{"formula": "SnGeSi4", "sg": "Cm", "xc": "MS1", "remark": "doubtful: it includes the strain energy of another functional's geometry", "formation energy from the elements [eV per atom]": 0.09}